Calculated properties

- O interstitial in an electrode/dielectric/electrode stack of amorphous ZrO$_{2}$ between TiN(001), 2.0 Å from the electrode's outer plane at interface 2, 8.6×10¹³ per cm²: HSE06 hybrid DFT (remark: one site in one model; the defect moves or rebonds away from this site; includes a wider rearrangement of the stack; not checked against measurements) formation energy with E$_{F}$ at the electrode Fermi level, relative to O$_{2}$ molecules -4.64 eV
- cleavage of fluorine from surface-bound CCCHCCF, with CCCHCC and F both staying adsorbed, on θ-CuAl$_{2}$(001) terminated by aluminum: rev-vdW-DF2 length of the breaking C-F bond in the transition state 1.57 Å, ν$_{imag}$ of the transition state (magnitude, slab frozen) 171 cm⁻¹, total net Bader charge of the adsorbed species in the TS geometry -3.41 e, ZPE correction to the forward barrier -0.05 eV
- gas-phase dissociation LaH(OMe)2⁻ → La(OMe)2 + H⁻: ωB97M-V//ωB97X-D3(BJ) (remark: not checked against measurements) energy of dissociation at 0 K 2.54 eV
- monolayer NbOI$_{2}$ in the NbOI$_{2}$-type structure, at +2% biaxial strain, relaxed from a polar start: DFT (PBEsol) (remark: not checked against measurements) VBM relative to the vacuum level above -5.218 eV, conduction band edge E$_{c}$ relative to the vacuum level on the upper side -4.397 eV
- Cu (Fm-3m), Ir on Cu's site: PBEsol on r2SCAN geometries (remark: not checked against measurements) E$_{sol}$(Ir) vs. bulk Ir 0.37 eV
- Si, $\mathrm{B_{i}}$, charge 0, spin 1/2, about Cs symmetry, nucleus: Si with 4 Si at 2.33 to 2.36 Å, 3.26 Å from the atom with the most spin: HSE06 hybrid DFT (remark: this charge is never the stable one) ∫(ρ↑ − ρ↓) dV over the atom's Voronoi cell 0.142 electrons, integrated s spin density inside the atomic PAW sphere 0.009 electrons, PAW-sphere p spin population of the atom 0.055 electrons, d-orbital spin population in the atom's PAW sphere 0.001 electrons
- 4H-SiC (P63mc), interstitial Li, 4H polytype, charge +1, no free-carrier scattering, 1e20 defects/cm³, averaged over directions: r2SCAN + T-matrix and Boltzmann transport (remark: this method missed its lab check on dopants that give free carriers; the defect's scattering is probably a little low) lattice thermal conductivity κ$_{L}$ at 300 K for a boundary mean free path of 20 nm 28.5 W/m-K, lattice thermal conductivity κ$_{L}$ at 300 K for a boundary mean free path of 100 nm 75.1 W/m-K, lattice thermal conductivity κ$_{L}$ at 300 K for a boundary mean free path of 1000 nm 181 W/m-K
- Sc-doped monoclinic Hf$_{0.5}$Zr$_{0.5}$O$_{2}$ (P21/c) with Sc on 12.5% of cation sites and charge-compensating vacancies on 3.12% of O sites, stress-free, one quasi-random Hf14Zr14Sc4O62 cell: r2SCAN+rVV10 Z*(Sc), mean 3.88 e, Z*(Hf), mean 5.12 e, Z*(Zr), mean 5.18 e, Z*(O), mean -2.58 e
- Rh thermal ALD on Rh(111) with Rh(C$_{2}$H$_{4}$)$_{2}$(acac) as precursor and NH$_{3}$ as co-reactant, doses: 10 Pa for 2 s then 100 Pa for 10 s, with 5 s purges, acac: acetylacetonate: a mean-field microkinetic model on rev-vdW-DF2 (worse than guessing on published processes) (remark: this model missed its lab check; the model has no sink for the precursor's carbon, so any that stays limits growth; saturation is unsure, as dense layers rebuild the surface; rests on which adsorbates are assumed to crowd each other; the precursor may go on decomposing, so the real window may end far lower; the film may be impure) T$_{min}$ of the ALD window (scan range 50–400 °C) 375 °C
- bare NiAl(110), surface Al atom (bonded to 6 Ni and 2 Al, and to F of the adsorbate; 0.3 Å above the adsorbate-free surface's top heavy atom) beside reacted hexafluorobutadiene (split into 2 × F (on Al) and C4F4 (on Al and Ni)), coverage 1.08 per nm²: r2SCAN+rVV10 (remark: other products may be lower) shortest Al–Ni bond length 2.51 Å, maximum Al–Ni bond length 2.73 Å, min. Al-Al bond distance 2.86 Å, d$_{max}$(Al–Al) 2.95 Å, d(Al–F_ads) 1.68 Å
- Pd$_{2}$Si (palladium silicide) (P$\bar{6}$2m, #189), Si–vacancy pair on the Pd sublattice: r2SCAN + transition-state theory with r2SCAN vibrations (remark: this method missed its lab check on diffusion in compounds; its lowest form is 2 × Pd vacancy plus Si interstitial; the vibrations may not be converged with the k-points; a lower path may exist; may depend on the cell's size; the crystal distorts easily, so it may depend on the cell; may be far off, as the crystal is nearly unstable) log10 of the defect diffusion coefficient along the c axis in cm²/s at 300 °C -13.1
- β-Si$_{3}$N$_{4}$ (0001) facet capped with 6.0 F and 6.0 NH per nm² and further modified by swapping out single N atoms for 3 F each at a density of 2.7 swaps per nm², reaction N(surface) + 3/2 F2(g) → 3 F(surface) + 1/2 N2(g), 1.50 nm² cell: r2SCAN+rVV10 (remark: not checked against measurements; a rebuilt layer, which a real surface needn't reach; this coverage is unstable against its neighbours, or a lower structure was missed) integral reaction energy at this coverage, averaged from zero coverage -9.83 eV
- amorphous In-Ga-Zn oxide (In:Ga:Zn = 2:1:1), O vacancy (charge +1; the missing O was bonded to 3 In and 1 Zn; nearest metals In at 1.9 Å, Zn at 2.2 Å, In at 2.3 Å, In at 2.4 Å and Ga at 3.3 Å): LAK on r2SCAN geometries (remark: not checked against measurements; a learned potential made the glass; this form is never the stable one in HSE06) second-moment width √M$_{2}$ of the full In, Ga and H ESR hyperfine envelope 308.1 mT, second-moment width √M$_{2}$ of the full In, Ga and H ESR hyperfine envelope omitting the nucleus with the largest share of M$_{2}$ 49.1 mT, participation ratio P of the spin distribution (~170-atom cell, whole cell = 1) 0.046
- GaAs (gallium arsenide), ($\mathrm{H_{i}}$–$\mathrm{As_{Ga}}$) defect complex, charge -1: r2SCAN meta-GGA (remark: such values missed their lab check; one k-point can split like atoms by about 0.3 eV) defect-induced change in the 3d binding energy of one arsenic atom 0.8 Å from the center of the defect (initial-state model, relative to the perfect crystal) 0.09 eV, initial-state As 3d BE shift vs. the perfect crystal (avg. of 3 atoms, 2.6 Å from defect center) -0.34 eV, initial-state As 3d BE shift vs. the perfect crystal (avg. of 3 atoms, 3.6 Å from defect center) -0.16 eV, defect-induced change in the 3d binding energy of one arsenic atom 3.7 Å from the center of the defect (initial-state model, relative to the perfect crystal) -0.86 eV
- bare ruthenium(0001) versus amorphous HfO$_{2}$, OH coverage 6.7 nm⁻², initial uptake of dichlorobis(cyclopentadienyl)hafnium after the inhibitor acetylacetone (enol) (100 Pa; a full layer wherever it stays), precursor at 10 Pa: transition-state theory on rev-vdW-DF2//r2SCAN+rVV10 (no better than guessing on published processes) (remark: this method missed its lab check on sticking probabilities; first steps on ideal surfaces, not a film's selectivity; one patch of a glass that a learned potential made; the limits are for a further step that takes 1 s or no time; this approach missed its lab check on selectivity; uptake on HfO2 is rough; uptake on Ru(0001) is rough) lower bound on the uptake rate on Ru(0001) relative to that on HfO$_{2}$ at 150 °C, as log10 15.9, lower bound on the uptake rate on Ru(0001) relative to that on HfO$_{2}$ at 250 °C, as log10 12.3, upper end of the range of log10(rate on Ru(0001) / rate on HfO$_{2}$) for uptake at 150 °C 17.3, upper end of the range of log10(rate on Ru(0001) / rate on HfO$_{2}$) for uptake at 250 °C 13.6
- TiI$_{2}$* -> TiI* + I* on γ-TiAl(110) with Al termination: harmonic transition-state theory on RPBE//rev-vdW-DF2 (remark: may include the slab's own magnetism) log10 of the forward rate constant in s⁻¹ at 200 °C 3.4, log10 of the forward rate constant in s⁻¹ at 300 °C 5.0, log10 of the forward rate constant in s⁻¹ at 400 °C 6.1
- ZnO (zinc oxide), ($\mathrm{Mg_{Zn}}$–$\mathrm{Li_{Zn}}$) defect complex, charge -1, atom: Li with 4 O at 1.97 to 1.98 Å, part of the defect: HSE06 ΔSCF on r2SCAN geometries (remark: such values missed their lab check, which had only other elements) Li 1s core-level binding energy shift relative to substitutional Li on the Zn site in charge state -1 0.01 eV
- amorphous In-Ga-Zn-O (In:Ga:Zn = 1:1:2), O atom (bonded to 2 Ga and 1 Zn; to 1 Ga and 2 Zn without the defect; 2.66 Å from the defect) at an O vacancy holding one H (charge -1; as H on metal; the missing O was bonded to 2 In and 2 Zn; nearest metals In at 1.7 Å, Zn at 1.9 Å, Zn at 2.0 Å, Zn at 2.6 Å and Zn at 3.3 Å): LAK on r2SCAN geometries (remark: such values missed their lab check; a learned potential made the glass; it may ionize in a larger cell; metals trap two of the electrons, and in HSE06 such forms are almost never as stable as charge +1; includes a lasting rearrangement of the glass; the sign means little, as η is near 1) C_Q(¹⁷O) 4.25 MHz
- the reaction CH* + O* → OH* + C* on W(110): harmonic transition-state theory on RPBE//rev-vdW-DF2 log10 of the forward rate constant in s⁻¹ at 200 °C, per site at unit coverages -10.8, log10 of the forward rate constant in s⁻¹ at 300 °C, per site at unit coverages -6.6, log10 of the forward rate constant in s⁻¹ at 400 °C, per site at unit coverages -3.7, log10(k$_{rev}$/s⁻¹) at 300 °C, per site at unit coverages 7.2
- loss of Cl⁻ from gaseous ZnCl(OH)⁻ to give Zn(OH): ωB97M-V//ωB97X-D3(BJ) (remark: not checked against measurements) energy of dissociation at 0 K 1.59 eV
- Cl_Si substitutional defect at the coincidence-site interface of tetragonal-phase WSi$_{2}$(110) and Ta-terminated WC-structured TaN(0001), one solute atom per 0.71 nm², matched at 4:9 surface cells, rotated by 0.2°, TaN strained by 3.1% and 2.3%: r2SCAN meta-GGA (remark: not checked against measurements; an idealized interface, with no sites tried inside the TaN; the host has moments that may be an artifact; the conductor would break within itself first) free-surface segregation energy from a substitutional site in bulk WSi$_{2}$ (negative if bound), solute on the WSi$_{2}$ fracture surface -5.56 eV
- antipolar orthorhombic HfO$_{2}$ (Pbca) with 6.25 cat.% Al, 3.12 cat.% Si and charge-compensating oxygen vacancies (1.56% of O sites), stress-free, one quasi-random Hf29Al2SiO63 cell: r2SCAN+rVV10 (remark: not checked against measurements) shortest axis of the pseudocubic unit cell 4.987 Å, middle pseudocubic lattice parameter 5.030 Å, maximum pseudocubic lattice parameter 5.164 Å
- Si–N bond rupture upon HF attack on the silicon nitride model compound Si(NHSiH$_{3}$)F$_{2}$-NHSiH$_{3}$ in aqueous media, 3 further explicit waters, etchant at 1 mol/L, associative path: ωB97M-V/SMD//B3LYP-D4 (remark: this method missed its lab check; ωB97M-V's Si-N barriers are far below those from measured etch rates) gas-phase electronic contribution to the activation free energy at 25 °C -5.2 kJ/mol, continuum solvation correction ΔΔG_solv to the free-energy barrier at 25 °C -11.2 kJ/mol, ΔZPE term of the free-energy barrier ΔG‡ at 25 °C 3.0 kJ/mol, thermal enthalpy part of the Gibbs energy barrier at 25 °C -0.9 kJ/mol, contribution of the entropy of activation to ΔG‡ at 25 °C (−TΔS‡) 54.4 kJ/mol
- C54-Si$_{2}$Ti, diffusion of Ti-site Ag via Ti vacancies, path: the lowest for long-range travel along one line: r2SCAN meta-GGA (remark: a rival form or path lies close; not checked against measurements) lowest principal value of the elastic dipole difference, saddle point minus orientation-averaged ground state (positive = expansive) -0.1 eV, intermediate principal value of the saddle-point elastic dipole tensor relative to the orientation-averaged ground state (positive = expansive) 6.3 eV, highest principal value of the activation elastic dipole tensor (saddle point minus orientation-averaged ground state, positive for expansion) 18.3 eV